Simulation summary

Si5GeSb8 (Pm), +2% uniaxial strain along [100] | SCAN (remark: doubtful) | density of electronic states g(E) within roughly 0.4 eV on either side of the Fermi level: 0.295 states/eV per atom
AlN, +0.75% biaxial strain in the (0001) plane | PBEsol | strain energy per atom: 1.595 meV atom⁻¹ | mean in-plane stress σ∥ (positive = tensile): 3.290 GPa